{"compound": "LT-TiPtGe", "method": "r2SCAN", "total magnetic moment per atom [μ_B/atom]": 0.00}